Q: What does r2SCAN+rVV10 give for Sr-doped, O-deficient tetragonal HfO₂ (P42/nmc) with Sr on 3.12% of cation sites and compensating vacancies on 1.56% of O sites (clamped to the polar phase's (111) plane at +2% biaxial strain, in its own lowest orientation, one quasi-random Hf31SrO63 cell) (remark: the tetragonal cell is distorted, and is tetragonal only on average)?
A: The ECN of Sr is 7.2, the average bond length of Sr is 2.501 angstrom, the ECN of Hf is 6.6, the average bond length of Hf is 2.133 angstrom, the ECN of O is 3.3 and the average bond length of O is 2.137 angstrom.